DFT results

Cd$_{2}$InNaS$_{4}$ in Cm, #8 by HSE => magnetization M 0.00 μ_B/atom